Calculations on ordered CoI₀.₅Br₁.₅ (space group No. 17) with a study of an altermagnet's splitting in HSE06 (with r²SCAN's k-mesh correction) (remark: from a coarse k-mesh) yield an average altermagnetic spin splitting (HSE06) of 0.036 eV. Calculations on FeCH₃PO₃·H₂O (space group No. 7) with a test of r²SCAN+rVV10's magnetic order (no splitting calculated) yield an average altermagnetic spin splitting (HSE06) of 0.000 eV.